First-principles data

Formula	Space group	Case	Theory	Remark	Result	expt.
BaPt2	Fd-3m	(311) surface	r2SCAN meta-GGA	-	surface energy per unit area 0.94 J/m2	-
yttrium tin selenide (Y2SnSe)	Cmcm	-	r2SCAN meta-GGA	-	B_0 73 GPa	-
B2 FeCo	Pm-3m	transition: Curie	r2SCAN linear response	-	mean-field T_C from linear-response exchange parameters 3083 K; Curie-Weiss temperature from linear response 2705 K; magnon band width W_mag (linear-response method) 1467 meV; spin-wave stiffness D from linear response 639 meV Å²	-
Rb2Ti4O9	C2/m	-	r2SCANh, of the electrons alone, at long wavelengths	-	birefringence magnitude 0.242; RI 1.972	-
chalcopyrite cadmium silicon arsenide	-	-	r2SCAN meta-GGA	-	a-axis lattice thermal conductivity at 300 K (r2SCAN, phonon BTE) 7.86 W m⁻¹ K⁻¹; κ_lat,b (300 K, BTE, r2SCAN) 7.86 W m⁻¹ K⁻¹; lattice thermal conductivity κ_L in the c direction at 300 K from the phonon BTE with the r2SCAN functional 7.09 W m⁻¹ K⁻¹; κ-weighted median phonon MFP (r2SCAN, BTE, 300 K) 231.8 nm; isotropic average of the lattice thermal conductivity tensor at 300 K without isotopic disorder (phonon Boltzmann equation, r2SCAN meta-GGA) 7.72 W m⁻¹ K⁻¹; 4-phonon to total scattering rate ratio for heat-carrying modes (phonon BTE, r2SCAN, 300 K) 14.3 %	-
Y-Rh-Ga compound Y3Rh3Ga8	Immm	-	r2SCAN meta-GGA	-	formation enthalpy -0.78 eV per atom	-
KPbPS4	Pnma	(010) surface	r2SCAN+rVV10	-	surface energy per unit area 0.30 J/m2	-
Ti-Ir-Al compound TiIr3Al2	P4/mmm	(102)-oriented surface	r2SCAN meta-GGA	-	work function φ 4.19 eV	-
ZnGaAsS	R3m	-	r2SCAN+rVV10	-	B_0 76 GPa	-
Mn2FeTaO6	R3	-	r2SCAN meta-GGA	-	B_0 173 GPa	-
hafnium tantalum carbide (HfTa3C2)	P-3m1	(10-13)-oriented surface	r2SCAN meta-GGA	-	surface energy per unit area 2.46 J/m2	-
lithium neodymium sulfide (LiNd2S3)	Immm	-	r2SCAN meta-GGA	-	volume 22.8 A^3/atom	-
Pb3S2I2	C2/m	-	optB86b-vdW	-	net spin moment 0.00 μ_B/atom	-
CuPN2	I-42d	(112) surface	r2SCAN meta-GGA	may be polar	surface energy per unit area 1.63 J/m2	-
Pd7Se4	P21212	-	r2SCAN+rVV10	-	ρ 9.27 g/cc; energy relative to the most stable decomposition products -8 meV atom⁻¹; cohesion energy 4.12 eV per atom; DOS(E_F) 0.44 per eV per atom	density 9.39 g/cm³ (annealed at 405 C)
Ti-Ta-Cu compound TiTaCu	P4/nmm	-	r2SCAN, for the best-conducting or the mean polarisation	above a zero of ε1 at 3.07 eV that is too damped to count	lowest plasmon energy ħω_p (highest-conductivity or averaged polarization) 18.31 eV	-